SevenNet-l3i5 (machine-learned potential) predicts that a Rh_Cu⁰ center in Rh₂CuSi [P4/mmm] (supercell size: 32 atoms, reference: pure elements) has an E_f of 1.34 eV.

HSE06 hybrid DFT gives a Va_Rh⁰ center in Ti₄Rh₃ [R3̄] (Rh-rich limit, 28-atom supercell) (remark: doubtful: it includes the strain energy of another functional's geometry) an E_f of 2.38 eV.

HSE06 hybrid DFT gives a neutral N vacancy (site 1 of 5) in Hf8CN7 [P2/m] (32-atom cell, from the pure elements) (remark: doubtful: it includes the strain energy of another functional's geometry) an E_f of 3.24 eV.

r2SCAN+D3(BJ)-ATM predicts that a Va_As⁰ center (site 2 of 2) in ordered AlAs₀.₅Sb₀.₅ [P3m1] (supercell size: 32 atoms, reference: pure elements) has an E_f of 4.43 eV.